Simulation summary

crystal	system	theory	remark	ETS − EIS, with the reactants adsorbed separately as the initial state [eV]
the reaction cyclo[C(C(CH)(CH3))CHCHC(CH2)CHCH]* + O* → cyclo[C(C(C)(CH3))CHCHC(CH2)CHCH]* + OH* on Ru(0001)	-	r2SCAN+rVV10//rev-vdW-DF2	the same calculation in rev-vdW-DF2 missed its lab check	1.53
reaction MoCp(CO)2(NO)* + O* → MoCp(CO)(NO)* + CO2* on Mo(111)	-	rev-vdW-DF2	this method missed its lab check; a much lower path may exist; only an estimate, as no saddle converged	2.69
reaction of adsorbed SiH4 with adsorbed Cl to form adsorbed SiH3 and adsorbed HCl on the Si-terminated (111) facet of CoSi2	-	r2SCAN+rVV10//rev-vdW-DF2	the same calculation in rev-vdW-DF2 missed its lab check; an adsorbed state has a lower form, perhaps behind a barrier; only an estimate, as no saddle converged	0.50
the reaction Ir(EtCp)(CO)2* + H* → Ir(CO)2* + EtCpH* on Ir(111)	EtCpH: 1-ethylcyclopentadiene	RPBE//rev-vdW-DF2	the saddle is only one stage's, and another may be higher; DFT didn't follow the whole path	1.59
the reaction Rh(acac)3* + H* → Rh(acac)2* + Hacac* on Si-terminated MnP-type RhSi(011) (axes b < a < c)	Hacac: acetylacetone (enol), acac: acetylacetonate	RPBE//rev-vdW-DF2	the path may rise further; only an estimate, as no saddle converged	1.00
the reaction Al(N(CH3)2)2* + TiI4* → Al(N(CH3)2)2I* + TiI3* on Al-terminated γ-TiAl(110)	-	optB88-vdW//rev-vdW-DF2	the same calculation in rev-vdW-DF2 missed its lab check; an adsorbed state has a lower form, perhaps behind a barrier; the program warned about an electronic state; close to its periodic image, so may depend on the cell's size; a lower minimum lies just before the saddle; the top lies below the separated reactants or products	-1.22
elementary reaction NH3* + F* → NH2* + HF* on ε-TaN(10-11) with N termination	-	optB88-vdW//rev-vdW-DF2	the same calculation in rev-vdW-DF2 missed its lab check; the saddle has no imaginary mode on a rigid slab; a reactant or product has no intact minimum	2.07
reaction of adsorbed RuCl4 with adsorbed H to form adsorbed RuCl3 and adsorbed HCl on the Al-terminated (100) facet of RuAl	-	RPBE//rev-vdW-DF2	only an estimate, as no saddle converged	2.56
elementary step cyclo[CH(O)CH2CHCHCHCHCH2CH]* + O* -> cyclo[C(O)CH2CHCHCHCHCH2CH]* + OH* on the Cu(111) surface	-	r2SCAN+rVV10//rev-vdW-DF2	the same calculation in rev-vdW-DF2 missed its lab check	1.57
reaction Rh(C2H4)2(Cp)* + H* → Rh(C2H4)2* + CpH* on Rh(111) precovered with 5.1 H per nm²	A = 1.57 nm²	r2SCAN+rVV10//rev-vdW-DF2	the same calculation in rev-vdW-DF2 missed its lab check on clean surfaces' barriers; the barrier may be too low, as DFT didn't follow the whole path; DFT didn't follow the whole path; the slab's lower magnetic state isn't used	1.16
surface reaction H2O* + Cl* ⟶ HCl* + OH* on the Co(0001) slab	-	rev-vdW-DF2	this method missed its lab check	1.22
Al(CH3CH(CH2)CH3)2* + TiCl4* → Al(CH3CH(CH2)CH3)2Cl* + TiCl3* on the Al-terminated Al3Ti(110) surface	-	optB88-vdW//rev-vdW-DF2	the same calculation in rev-vdW-DF2 missed its lab check; further bonds break past the saddle	0.58
conversion of adsorbed AlCl3 and adsorbed CuI into adsorbed AlCl3I and adsorbed Cu on Al-terminated θ-CuAl2(001)	-	RPBE//rev-vdW-DF2	-	0.97
the reaction Sc(CH3)Cp2* + H* → ScCp2* + CH4* on Al/Sc-terminated Al3Sc(111)	-	r2SCAN+rVV10//rev-vdW-DF2	the same calculation in rev-vdW-DF2 missed its lab check; the barrier may be far too high, as the path may not begin at the reactant's lowest pose	1.45
reaction WOCl4* + SiI3* → WOCl3* + SiClI3* on the Si-terminated tetragonal WSi2(112) surface	-	RPBE//rev-vdW-DF2	close to its periodic image, so may depend on the cell's size; the barrier may be far too high, as the path may not begin at the reactant's lowest pose; only an estimate, as no saddle converged; further bonds break past the saddle	1.06
H2O(a) + Cl(a) → HCl(a) + OH(a) on CsCl-type RuSi(110) (Ru/Si-terminated)	-	rev-vdW-DF2	this method missed its lab check	0.59